First-principles data

At the rev-vdW-DF2 level, VPtS<sub>2</sub>Se<sub>2</sub> (space group Pm) shows an electronic density of states near the Fermi level (within about 0.2 eV) of 0.371 states/eV per atom, a spin polarization around the Fermi energy of 67.53 % and a maximum local spin moment of 1.039 Bohr magnetons.
At the vdW-DF-cx level, VZnHgGa (space group Amm2) shows a calculated band gap E<sub>g</sub> of 0.00 eV.